First-principles data

Calculations on InCrO3 [R-3] with r²SCAN yield a bulk modulus of 201 GPa.
Calculations on PrCo4B [P6/mmm] with r²SCAN yield a bulk modulus of 153 GPa.
With r²SCAN+U, we obtain for Li2Cu5Si4O14 [P-1] a bulk modulus of 84 GPa.
With GGA-PBEsol, we obtain for OsZn15Sn16Sb32 [P-4] a bulk modulus of 47 GPa.